r2SCANh gives NdGaSb2 (space group I-42d) a calculated density of 7.12 g/cc and an energy relative to competing phases of 89 meV/atom. As measured, NdGaSb2 (tetragonal, I41/amd) has a density of 7.209 g/cm³ (single crystal, calculated from X-ray cell).
LDA gives Ni$_8$Si (space group I4/mmm, tetragonal) (compare: mixture) a LDA equilibrium volume of 10.02 Å³ per atom, an energy of formation ΔE$_f$ (DFT-LDA) of -0.229 eV per atom and a maximum atomic moment m$_{max}$ within the LDA of 0.26 μB.
r2SCAN predicts that the neutral S vacancy in Sc$_6$AsS$_4$ (space group Cmcm, orthorhombic) has a vacancy-induced change in total magnetic moment of 0.00 μB.
r2SCAN gives AuNb (001) (space group Cmme, orthorhombic) a r2SCAN-calculated hydrogen adsorption energy ΔE_H of 0.044 eV.